[MEAM (force field)] Co7Mn3 in P4/mmm (remark: not the ground state): lowest zone-centre optic mode frequency (negative when imaginary) = 57.63 cm⁻¹
[DFT-PBEsol] RbClF in I4/mmm: lowest zone-centre optic mode frequency (negative when imaginary) = 45.74 cm⁻¹
[MACE-MPA-0 (machine-learned potential)] Ag2AuS2 in I4/mmm: lowest zone-centre optic mode frequency (negative when imaginary) = 15.14 cm⁻¹
[DFT-PBEsol] ZnLaSi in P63/mmc: lowest zone-centre optic mode frequency (negative when imaginary) = 101.8 cm⁻¹
[PET-OMat-S (machine-learned potential)] InPtTh in P-62m: lowest zone-centre optic mode frequency (negative when imaginary) = 69.52 cm⁻¹
[PET-OMat-S (machine-learned potential)] BiAgMg in F-43m: lowest zone-centre optic mode frequency (negative when imaginary) = 106.9 cm⁻¹
[SevenNet-0 (machine-learned potential)] InYSe3 in P21/m: lowest zone-centre optic mode frequency (negative when imaginary) = 20.53 cm⁻¹
[MACE-MPA-0 (machine-learned potential)] Ir5Cr in Cmmm: lowest zone-centre optic mode frequency (negative when imaginary) = 98.94 cm⁻¹
[DFT-PBEsol] Sn2Au2Sb in Cmc21: lowest zone-centre optic mode frequency (negative when imaginary) = 21.94 cm⁻¹
[DFT-PBEsol] Ca4Sb2N in I4/mmm: lowest zone-centre optic mode frequency (negative when imaginary) = 75.17 cm⁻¹
[PET-OMat-S (machine-learned potential)] BaCa3Pd in I4mm: lowest zone-centre optic mode frequency (negative when imaginary) = 55.38 cm⁻¹
[PET-OMAD-S (machine-learned potential)] Ti4SiC2S in P-6m2: lowest zone-centre optic mode frequency (negative when imaginary) = 139.8 cm⁻¹
[DFT-PBEsol] AlZnCa in Imm2: lowest zone-centre optic mode frequency (negative when imaginary) = 71.77 cm⁻¹
[PET-OMat-S (machine-learned potential)] Cu5NiRu2 in P3m1: lowest zone-centre optic mode frequency (negative when imaginary) = 41.20 cm⁻¹
[PET-OMat-S (machine-learned potential)] Ni4CoFe5 in P4/mmm: lowest zone-centre optic mode frequency (negative when imaginary) = 63.64 cm⁻¹
[DFT-PBEsol] Mn2La3N5 in Immm (remark: not the ground state): lowest zone-centre optic mode frequency (negative when imaginary) = 93.61 cm⁻¹
[MACE-MPA-0 (machine-learned potential)] AuZr3C in Cmcm: lowest zone-centre optic mode frequency (negative when imaginary) = 70.18 cm⁻¹
[SevenNet-0 (machine-learned potential)] BeRbF3 in P212121: lowest zone-centre optic mode frequency (negative when imaginary) = 34.13 cm⁻¹
[DFT-PBEsol] InNb8 in I4/mmm: lowest zone-centre optic mode frequency (negative when imaginary) = 87.05 cm⁻¹
[DFT-PBEsol] ZnPd2LaMg in I-4m2: lowest zone-centre optic mode frequency (negative when imaginary) = 86.29 cm⁻¹
[DFT-PBEsol] Zn2IrY8 in C2/m: lowest zone-centre optic mode frequency (negative when imaginary) = 42.92 cm⁻¹
[DFT-PBEsol] Cu2PdSc4Mg in R-3m: lowest zone-centre optic mode frequency (negative when imaginary) = 50.35 cm⁻¹
[PET-OMAD-S (machine-learned potential)] Ba2SH2 in P-3m1: lowest zone-centre optic mode frequency (negative when imaginary) = 69.62 cm⁻¹
[DFT-PBEsol] Al12Ni in Im-3: lowest zone-centre optic mode frequency (negative when imaginary) = 115.2 cm⁻¹